Relaxed structures from a DFT study of interstitial H near the interface of Al2O3 on Ge(001)

They can include metastable forms and reference structures, such as a clean host or a free molecule. Learned potentials proposed many of the starting structures, and made any amorphous part.

A periodic cell (Al104Ge192H9O180, charge -1), relaxed in HSE06:
485
Lattice="11.3521 11.3521 0 -11.3521 11.3521 0 0.9681 0.4424 29.8057" pbc="T T T"
O -2.82 8.737 0.067
O 8.525 8.746 0.065
Ge -6.342 10.558 0.435
Ge 5.012 10.559 0.435
Ge -9.302 13.304 0.512
Ge 2.051 13.313 0.511
Ge -6.963 15.583 0.478
Ge 4.384 15.588 0.475
Ge -0.755 4.882 0.747
Ge -3.891 12.778 0.676
Ge 7.462 12.779 0.673
Ge 1.077 6.557 0.811
Ge -3.885 7.447 0.814
Ge -0.755 16.229 0.752
Ge 1.075 17.903 0.808
Ge -3.879 18.797 0.817
Ge -1.479 9.713 0.857
Ge -1.478 21.056 0.858
Ge 0.307 3.043 1.932
Ge -8.022 11.653 1.888
Ge 3.335 11.653 1.888
Ge -5.361 14.32 1.916
Ge 5.969 14.294 1.916
Ge 0.301 14.38 1.931
Ge 3.08 5.753 1.953
Ge -5.511 8.796 1.982
Ge 5.842 8.799 1.981
Ge 3.074 17.1 1.956
Ge -2.506 5.857 2.104
Ge 0.243 8.489 2.071
Ge -2.515 17.196 2.104
Ge 0.24 19.832 2.073
Ge -2.548 11.446 2.17
Ge 8.778 11.426 2.171
Ge -9.603 10.118 3.225
Ge 1.755 10.129 3.226
Ge -6.89 7.262 3.332
Ge 4.473 7.264 3.333
Ge -1.066 1.556 3.384
Ge -4.021 4.414 3.366
Ge -1.101 12.966 3.417
Ge -3.965 15.726 3.401
Ge 1.767 4.322 3.469
Ge -3.992 10.018 3.506
Ge 7.34 10.018 3.535
Ge -6.729 12.973 3.459
Ge 4.621 12.952 3.487
Ge 1.753 15.67 3.464
Ge -1.169 7.247 3.619
Ge -1.17 18.583 3.615
Ge -2.552 2.984 4.779
Ge -5.418 5.863 4.783
Ge -8.298 8.661 4.774
Ge 3.083 8.688 4.768
Ge -5.427 11.448 4.829
Ge -10.989 11.491 4.784
Ge 0.356 11.512 4.755
Ge -5.396 17.208 4.755
Ge 0.313 5.762 4.871
Ge 5.977 11.496 4.905
Ge -2.718 14.152 4.916
Ge -8.184 14.309 4.909
Ge 3.158 14.309 4.905
Ge 0.284 17.08 4.881
Ge -2.584 8.669 4.975
Ge -2.582 20.01 4.969
Ge 4.559 4.466 6.24
Ge 1.696 7.252 6.245
Ge -6.858 10.042 6.214
Ge -1.071 10.114 6.238
Ge 4.518 10.063 6.242
Ge -1.199 15.66 6.191
Ge 1.672 18.576 6.233
Ge -1.138 4.371 6.253
Ge -4.012 7.216 6.306
Ge -9.615 12.881 6.287
Ge 1.726 12.884 6.283
Ge 7.417 12.925 6.27
Ge 4.559 15.786 6.256
Ge -4.007 18.556 6.3
Ge -1.098 21.46 6.254
Ge -4.308 12.561 6.654
H -5.249 11.625 7.64
Ge 0.284 2.967 7.675
Ge -2.546 5.796 7.679
Ge 3.127 5.844 7.671
Ge -5.416 8.68 7.681
Ge 0.276 8.653 7.676
Ge 5.936 8.662 7.681
Ge -8.198 11.468 7.695
Ge -2.439 11.462 7.747
Ge 3.139 11.467 7.695
Ge 8.84 11.514 7.694
Ge 0.27 14.34 7.653
Ge -5.433 14.429 7.729
Ge 5.977 14.352 7.675
Ge -2.524 17.133 7.656
Ge 3.13 17.195 7.67
Ge 0.279 20.003 7.676
Ge -1.112 1.572 9.124
Ge -3.944 4.386 9.103
Ge 1.706 4.403 9.094
Ge -1.147 7.229 9.118
Ge -6.815 7.256 9.093
Ge 4.532 7.252 9.101
Ge -3.949 10.063 9.113
Ge 1.701 10.063 9.087
Ge 7.384 10.079 9.09
Ge -6.807 12.925 9.123
Ge -1.084 12.937 9.129
Ge 4.561 12.907 9.1
Ge -3.932 15.765 9.108
Ge 1.702 15.756 9.078
Ge -1.147 18.576 9.102
Ge 1.705 21.419 9.079
Ge 3.07 2.936 10.539
Ge 0.299 5.821 10.54
Ge 5.984 5.837 10.477
Ge 3.092 8.647 10.508
Ge 8.78 8.646 10.531
Ge -5.344 11.52 10.543
Ge 0.325 11.499 10.512
Ge 6.006 11.519 10.545
Ge 11.672 11.497 10.505
Ge -2.552 14.318 10.539
Ge 3.089 14.297 10.511
Ge 8.805 14.322 10.543
Ge 0.299 17.173 10.537
Ge 5.984 17.184 10.469
Ge 3.096 20.003 10.504
Ge -2.579 8.628 10.559
Ge 4.554 4.397 11.823
Ge 4.561 15.747 11.82
Ge -6.841 10.088 11.876
Ge -1.128 10.111 11.883
Ge 4.508 10.085 11.875
Ge 10.221 10.117 11.88
Ge -1.098 15.704 11.943
Ge 1.669 1.531 12.023
Ge -1.095 4.354 11.951
Ge -4.005 7.2 11.979
Ge 7.343 7.224 11.966
Ge 1.692 7.274 11.984
Ge -3.919 12.912 12.022
Ge 1.693 12.88 12.009
Ge 7.436 12.914 12.019
Ge 1.694 18.627 11.977
Ge -2.518 5.774 13.34
Ge 3.176 5.777 13.265
Ge -5.495 8.664 13.31
Ge 5.858 8.672 13.314
Ge -5.416 14.406 13.314
Ge 5.938 14.404 13.315
Ge -2.519 17.137 13.325
Ge 3.173 17.127 13.259
Ge 0.266 8.78 13.363
Ge -8.219 11.434 13.399
Ge 3.141 11.436 13.403
Ge -2.401 11.509 13.422
Ge 8.947 11.51 13.424
Ge 0.264 20.13 13.358
Ge 0.193 2.877 13.477
Ge 0.204 14.23 13.461
Ge -4.01 10.097 14.6
Ge 7.34 10.101 14.607
Ge 1.796 15.672 14.65
Ge 1.797 4.319 14.653
Ge -1.172 7.322 14.692
Ge -6.708 12.856 14.72
Ge 4.648 12.857 14.725
Ge -1.173 18.675 14.688
Ge 4.473 7.205 14.764
Ge -3.888 15.679 14.781
Ge 7.465 15.671 14.79
Ge 4.473 18.552 14.762
Ge 1.647 10.155 14.925
Ge 1.643 21.505 14.924
Ge -1.228 12.983 15.144
Ge 10.117 12.981 15.155
Ge 0.412 5.903 15.836
Ge 0.41 17.255 15.834
Ge -5.087 6.054 16
Ge 6.267 6.057 16
Ge -2.812 8.586 16.04
Ge 8.542 8.587 16.041
Ge -4.913 11.851 15.978
Ge 6.438 11.851 15.988
Ge -8.251 14.145 16.114
Ge 3.1 14.148 16.113
Ge 2.783 8.361 16.166
Ge 2.781 19.71 16.162
Ge -3.427 13.826 16.39
Ge 7.924 13.821 16.396
Ge 0.572 0.438 16.575
Ge 0.573 11.792 16.573
O -3.903 7.253 16.68
O 7.451 7.254 16.682
O 1.502 7.068 16.829
O 1.499 18.418 16.828
H -0.308 5.224 17.018
H -0.31 16.574 17.014
O 1.766 1.909 17.097
O 1.767 13.261 17.096
O -2.258 9.495 17.391
O 9.095 9.496 17.392
H -5.433 11.483 17.354
H 5.91 11.479 17.36
O -4.967 14.491 17.384
O 6.382 14.488 17.389
O -7.763 9.112 17.476
O 3.59 9.115 17.48
O 3.584 3.54 17.653
O 5.788 5.842 17.726
O 3.583 14.894 17.653
O 5.788 17.193 17.727
O 0.357 10.992 18.083
O -2.645 13.674 18.063
O 8.706 13.674 18.068
O 0.357 22.344 18.086
O -4.873 9.154 18.217
O 6.481 9.155 18.218
Al -6.099 15.57 18.404
Al 5.253 15.57 18.406
Al -4.749 7.349 18.548
Al 6.604 7.349 18.548
Al 1.842 3.144 18.578
Al 0.986 6.75 18.588
Al 1.843 14.496 18.578
Al 0.986 18.102 18.588
Al -6.567 9.171 18.696
Al 4.787 9.172 18.698
O 1.688 5.084 18.809
O 1.686 16.437 18.81
O 0.059 3.056 18.988
Al -3 9.362 18.997
Al 8.353 9.362 18.998
Al -4.301 13.752 18.984
Al 7.049 13.752 18.989
O 0.059 14.408 18.986
O 1.257 8.316 19.192
O -5.559 12.607 19.215
O 5.791 12.608 19.22
O 1.257 19.668 19.192
O -0.603 6.196 19.332
O -0.604 17.549 19.332
O -3.21 7.568 19.393
Al 0.344 9.774 19.381
O -3.21 18.92 19.394
Al 0.344 21.126 19.383
Al -1.486 13.57 19.542
Al 9.866 13.57 19.545
O -6.291 7.672 19.579
O 5.063 7.672 19.579
O -4.755 15.288 19.737
O 6.598 15.289 19.739
O 4.365 4.77 19.832
O -1.287 9.154 19.838
O 4.364 16.122 19.832
O -1.287 20.506 19.839
O -6.893 10.388 19.931
O 4.46 10.387 19.934
Al -0.154 4.571 20.035
Al -0.152 15.923 20.033
O -3.635 10.648 20.056
O 7.717 10.647 20.058
O 2.492 3.007 20.229
Al -5.319 11.278 20.218
Al 6.033 11.278 20.222
O 2.492 14.359 20.229
Al 2.708 4.92 20.331
Al -1.564 7.427 20.328
Al 2.707 16.272 20.332
Al -1.564 18.779 20.329
O -3.24 13.232 20.351
O 8.111 13.231 20.354
O -1.083 12.047 20.559
O 10.269 12.047 20.561
O -1.586 3.731 20.684
O 1.363 10.689 20.695
O -1.585 15.083 20.682
O 1.362 22.04 20.696
O 2.953 6.568 21.083
Al -8.252 10.469 21.091
Al 3.1 10.468 21.092
Al -5.732 15.771 21.139
Al 5.619 15.771 21.14
O 2.953 17.92 21.084
O 1.061 4.959 21.278
Al 4.525 7.488 21.266
O 1.061 16.311 21.279
Al 4.525 18.84 21.267
Al -2.8 11.659 21.353
Al 8.553 11.659 21.355
Al -2.946 14.464 21.609
Al 8.405 14.464 21.611
O 5.651 6.118 21.699
O -0.19 7.364 21.716
Al 0.274 11.786 21.653
Al 11.627 11.787 21.655
O 5.651 17.471 21.699
O -0.19 18.716 21.717
O -2.578 6.968 21.816
O -2.578 18.321 21.818
Al 2.729 2.384 21.875
Al 1.392 6.604 21.921
Al 2.729 13.736 21.875
Al 1.392 17.956 21.922
O -7.837 8.983 22.005
O 3.515 8.982 22.005
O -5.087 11.507 21.993
O 6.265 11.507 21.996
O -7.899 11.998 22.013
O 3.453 11.998 22.014
O -5.107 8.501 22.111
O 6.246 8.501 22.113
O -6.783 14.641 22.065
O 4.568 14.642 22.065
O 0.976 1.886 22.326
Al -4.28 6.968 22.281
Al 7.072 6.969 22.282
O 0.976 13.237 22.325
O -4.089 15.565 22.33
O 7.262 15.564 22.332
O -2.537 13.017 22.575
O 8.816 13.018 22.576
O -2.848 10.329 22.673
O 8.504 10.33 22.677
Al -1.316 7.092 23.052
Al -4.589 9.859 23.105
Al 6.763 9.859 23.107
Al -6.443 11.94 23.059
Al 4.908 11.939 23.061
Al -1.317 18.445 23.054
O -0.072 10.881 23.153
O 11.28 10.882 23.156
O 2.582 3.24 23.498
O 2.581 14.591 23.498
O 1.704 6.692 23.581
O 1.704 18.045 23.583
Al -7.496 9.058 23.762
Al 3.856 9.056 23.762
Al -7.049 14.796 23.812
Al 4.302 14.797 23.812
O -3.96 6.43 23.949
O -6.239 10.366 23.863
O 5.112 10.365 23.864
O -3.961 17.782 23.95
Al -1.585 10.239 23.962
Al 9.767 10.24 23.966
Al 0.902 14.035 24.05
Al 0.904 2.683 24.051
Al -4.244 15.93 24.091
Al 7.109 15.93 24.092
O -0.973 5.776 24.227
O -1.346 8.447 24.169
O -0.974 17.128 24.227
O -1.347 19.799 24.172
O -6.523 13.164 24.311
Al -2.484 13.179 24.289
O 4.83 13.166 24.311
Al 8.869 13.18 24.29
O -1.053 2.886 24.42
O 4.428 7.582 24.383
O -1.054 14.237 24.417
O 4.429 18.935 24.381
O -3.982 14.107 24.545
O 7.371 14.107 24.549
O -6.05 16.113 24.524
O 5.303 16.114 24.523
O -8.762 10.014 24.636
O 2.59 10.013 24.635
Al 1.049 10.907 24.563
Al 1.05 22.26 24.565
Al 0.771 5.916 24.722
Al 0.77 17.269 24.723
O -4.217 9.104 24.828
O 7.134 9.105 24.83
O -2.32 11.551 24.979
O 9.031 11.554 24.983
O 1.321 1.228 25.055
O 1.319 12.579 25.052
O 0.873 4.232 25.175
O 0.871 15.584 25.174
Al -1.42 4.387 25.382
Al 4.894 6.33 25.438
Al -3.715 7.456 25.368
Al 7.635 7.456 25.37
Al -1.419 15.738 25.38
Al 4.896 17.683 25.436
O -0.137 10.057 25.575
O -0.14 21.41 25.576
O -3.197 4.698 25.658
O -3.197 16.048 25.657
Al -0.639 8.248 25.929
Al -0.641 19.6 25.932
O 0.665 6.978 26.132
Al -6.174 12.803 26.053
Al 5.177 12.806 26.053
O 0.664 18.331 26.132
O -4.769 11.714 26.164
O 6.582 11.717 26.166
Al -4.934 9.961 26.261
Al 6.417 9.963 26.261
Al -4.045 14.572 26.301
Al 7.306 14.574 26.303
O -2.31 7.627 26.399
Al -8.11 10.143 26.362
Al 3.242 10.144 26.361
O -2.313 18.98 26.401
O -5.016 6.872 26.463
O 6.333 6.874 26.464
O -7.635 11.929 26.464
O 3.718 11.929 26.46
O 2.752 3.097 26.675
O 3.757 5.871 26.716
Al -2.952 11.655 26.709
Al 8.398 11.658 26.712
O 2.753 14.448 26.668
O 3.761 17.224 26.715
Al -9.234 12.791 26.769
Al 2.119 12.79 26.765
O -2.822 13.478 26.849
O -5.675 14.301 26.81
O 5.674 14.305 26.809
O -6.478 9.596 26.936
O 4.873 9.597 26.938
O 8.526 13.481 26.86
Al 0.9 3.834 26.952
O -0.909 4.05 27.037
O 2.753 8.505 26.96
Al 0.9 15.185 26.951
O -0.908 15.4 27.035
O 2.753 19.857 26.959
O -9.668 10.966 27.213
O 1.686 10.967 27.212
Al 2.136 6.836 27.267
O -3.438 9.948 27.309
O 7.912 9.95 27.31
Al 2.136 18.187 27.266
Al -0.093 10.561 27.428
Al -0.096 21.914 27.428
O 0.569 2.163 27.475
O 0.572 13.514 27.476
Al 3.432 4.358 27.628
O -0.649 8.897 27.639
O -1.375 11.728 27.569
O 9.976 11.731 27.571
Al 3.435 15.709 27.62
O -0.652 20.25 27.641
Al -1.222 13.616 27.747
Al 10.13 13.618 27.749
O 1.754 5.093 27.86
Al -2.375 8.654 27.934
Al 8.973 8.656 27.936
O 1.757 16.444 27.855
Al -4.963 6.821 28.273
Al 6.384 6.824 28.274
Al 3.872 8.612 28.427
Al 3.874 19.962 28.425
O -3.356 7.456 28.892
H -5.805 10.503 28.887
H 5.549 10.506 28.887
O -5.142 16.547 28.867
O 6.232 16.546 28.88
O -3.362 18.811 28.895
O 2.541 7.323 28.97
Al -9.228 11.034 28.981
Al 2.127 11.037 28.981
O -8.779 12.713 28.981
O 2.584 12.713 28.983
O 2.544 18.674 28.969
O -6.108 7.793 29.051
O 5.242 7.797 29.055
H -0.372 5.035 29.183
H -0.362 16.395 29.18
O 0.415 10.771 29.285
O 0.412 22.127 29.289
O 3.941 3.767 29.367
O -8.057 9.925 29.432
O 3.294 9.925 29.436
O -1.795 13.944 29.39
O 9.565 13.946 29.397
O 3.952 15.122 29.355
O -4.066 12.101 29.691
O 7.288 12.104 29.688
